Calculated properties

r2SCAN+rVV10 gives the reaction C11H19O2* + H2O → Hthd + OH* at a full inhibitor layer of 2,2,6,6-tetramethyl-3,5-heptanedione (enol) (bound by Hthd → C11H19O2* + ½ H2; 1.9 per nm²) on pristine Ru(0001) (lateral cell area: 1.57 nm²) (remark: the reference surface relaxed to a lower form) a H–O separation at the saddle point for the bond that forms of 0.98 angstrom, an O–H separation at the saddle point for the bond that breaks of 1.89 angstrom, an O-Ru interatomic distance at the TS geometry (shorter of two bonds broken in the reaction) of 2.08 angstrom, an oxygen–ruthenium distance in the transition state for the longer of the two such bonds broken in the reaction of 3.00 angstrom, a C-Ru interatomic distance at the TS geometry (min. of 3 bonds broken in the reaction) of 2.19 angstrom and a longest of the 3 scissile C–Ru bond lengths in the TS geometry of 2.42 angstrom. r2SCAN+rVV10 gives the reaction O-H* + acetone → O-(acetone·H)* on amorphous HfO2 with 6.7 OH per nm² (1.19 nm² cell) (remark: one patch of a glass that a learned potential made) a H–O separation at the saddle point for the bond that forms of 1.31 angstrom, a C–O separation at the saddle point for the bond that forms of 1.85 angstrom, an O–H separation at the saddle point for the bond that breaks of 1.11 angstrom and a lower limit of the transition-state imaginary frequency of 349 cm⁻¹. r2SCAN+rVV10 predicts that the reaction Mo(C6H6)(C6H6·H)* + H2 → MoH(C6H6)(C6H6·H)* + H* (with that H on an atom that held the fragment) on β-Si3N4(0001) with 6.0 OH and 6.0 NH per nm², carrying the product of O-H* + Mo(C6H6)2 → O-Mo(C6H6)(C6H6·H)* (lateral cell area: 1.50 nm²) (remark: the slab has a lower form) has a H–O separation at the saddle point for the bond that forms of 2.01 angstrom, a Mo–H separation at the saddle point for the bond that forms of 2.48 angstrom, a H-H separation in the transition state, bond broken in the reaction of 0.76 angstrom and a lower limit of the transition-state imaginary frequency of 319 cm⁻¹. r2SCAN+rVV10 predicts that the reaction MoO2Br* + H2 → MoHOBr(OH)* on amorphous Ta2O5 with 4.7 OH per nm², carrying the product of O-H* + MoO2Br2 → O-MoO2Br* + HBr (1.27 nm² cell) (remark: one patch of a glass that a learned potential made; the precursor's own reaction is doubtful; the reference surface relaxed to a lower form; the slab has a lower form) has a H–O separation at the saddle point for the bond that forms of 1.27 angstrom, a Mo–H separation at the saddle point for the bond that forms of 1.89 angstrom, a H-H separation in the transition state, bond broken in the reaction of 1.02 angstrom and a lower limit of the transition-state imaginary frequency of 1421 cm⁻¹. r2SCAN+rVV10 predicts that the reaction O-H* + Hf(MeCp)2Me(OMe) → O-Hf(MeCp)2Me* + MeOH (Hf(MeCp)2Me(OMe) = methoxo(methyl)bis(methylcyclopentadienyl)hafnium) on a-Si2N2O with NH2, OH and NH surface densities of 1.7, 3.4 and 3.4 nm⁻² (lateral cell area: 1.18 nm²) (remark: one patch of a glass that a learned potential made; the slab has a lower form) has a H–O separation at the saddle point for the bond that forms of 1.18 angstrom, a Hf–O separation at the saddle point for the bond that forms of 2.62 angstrom, an O–H separation at the saddle point for the bond that breaks of 1.22 angstrom, a Hf–O separation at the saddle point for the bond that breaks of 2.14 angstrom, a lower limit of the transition-state imaginary frequency of 446 cm⁻¹ and a zero-point energy correction to the transition-state energy relative to the separated reactants of 0.00 eV. r2SCAN+rVV10 gives the reaction C4H11O3Si* + H2 → Si(nBu)(OH)3 + H* at a full inhibitor layer of butyltrihydroxysilane (bound by Si(nBu)(OH)3 → SiC4H11O3* + H*; 2.8 per nm²) on methylated a-SiO2 (SiOCH model) with 2.8 Si-CH3 and 1.4 OH per nm² (lateral cell area: 1.45 nm²) (remark: one patch of a glass that a learned potential made; the slab may have a lower form) a H–O separation at the saddle point for the bond that forms of 1.10 angstrom, a H–Si separation at the saddle point for the bond that forms of 1.82 angstrom, a H-H separation in the transition state, bond broken in the reaction of 1.19 angstrom, an O–Si separation at the saddle point for the bond that breaks of 1.78 angstrom, a lower limit of the transition-state imaginary frequency of 1031 cm⁻¹ and a zero-point energy correction to the transition-state energy relative to the separated reactants of 0.10 eV. r2SCAN+rVV10 gives the reaction C4H11O3Si* + H2 → Si(nBu)(OH)3 + H* at a full inhibitor layer of butyltrihydroxysilane (bound by Si(nBu)(OH)3 → SiC4H11O3* + ½ H2; 5.6 per nm²) on bare TiN(100) slab (lateral cell area: 1.78 nm²) a H–O separation at the saddle point for the bond that forms of 1.02 angstrom, a H-H separation in the transition state, bond broken in the reaction of 1.23 angstrom, an O-Ti interatomic distance at the TS geometry (shorter of two bonds broken in the reaction) of 2.14 angstrom, an oxygen–titanium distance in the transition state for the longer of the two such bonds broken in the reaction of 2.16 angstrom, a lower limit of the transition-state imaginary frequency of 290 cm⁻¹ and a zero-point energy correction to the transition-state energy relative to the separated reactants of 0.16 eV. r2SCAN+rVV10 predicts that the reaction MoO2(acac)* + H2 → (MoO2(acac)·H2)* (with its H-H bond parted) on amorphous WO3 with 4.1 OH per nm² (a model of tungsten's native oxide), carrying the product of MoO2(acac)2 → MoO2(acac)* + acac* (lateral cell area: 1.46 nm²) (remark: one patch of a glass that a learned potential made; the precursor's own reaction is doubtful) has a H-O distance at the transition state (a bond that the reaction forms, shorter of two) of 1.27 Å, a H-O distance at the transition state (a bond that the reaction forms, longer of two) of 1.31 Å, a H-H separation in the transition state, bond broken in the reaction of 1.03 angstrom and a lower limit of the transition-state imaginary frequency of 1586 cm⁻¹. r2SCAN+rVV10 predicts that the reaction Ru(acac)(CO)2* + H2 → RuH(CO)2* + Hacac on AlN(0001), with NH2 on three in four of the top Al atoms and NH3 on the rest, carrying the product of N-H* + Ru(acac)2(CO)2 → N-Ru(acac)(CO)2* + Hacac (1.00 nm² cell) (remark: the polar slab has an unscreened field; the precursor's own reaction is doubtful) has a H–O separation at the saddle point for the bond that forms of 1.51 angstrom, a Ru–H separation at the saddle point for the bond that forms of 1.70 angstrom, a H-H separation in the transition state, bond broken in the reaction of 0.90 angstrom, a Ru-O interatomic distance at the TS geometry (shorter of two bonds broken in the reaction) of 3.23 angstrom, a ruthenium–oxygen distance in the transition state for the longer of the two such bonds broken in the reaction of 3.82 angstrom and a lower limit of the transition-state imaginary frequency of 325 cm⁻¹. r2SCAN+rVV10 predicts that the reaction C8H18O3P* + H2 → OctPO3H2 + H* at a full inhibitor layer of octylphosphonic acid (bound by OctPO3H2 → PC8H18O3* + ½ H2; 5.9 per nm²) on bare Mo(110) (1.54 nm² cell) has a H–O separation at the saddle point for the bond that forms of 1.13 angstrom, a H-H separation in the transition state, bond broken in the reaction of 1.15 angstrom, an O-Mo interatomic distance at the TS geometry (min. of 3 bonds broken in the reaction) of 2.26 angstrom, a longest of the 3 scissile O–Mo bond lengths in the TS geometry of 3.21 angstrom, a lower limit of the transition-state imaginary frequency of 481 cm⁻¹ and a zero-point energy correction to the transition-state energy relative to the separated reactants of 0.09 eV.